Simulation summary

diamond-cubic germanium, I_Ge defect, in the q = +1 charge state
functional: r2SCAN
remark: rough, as its electronic state depends on the k-points
d_NN(I–Ge): 2.89 Å
d(I–Ge) for the 2nd–4th nearest Ge atoms: 2.91 Å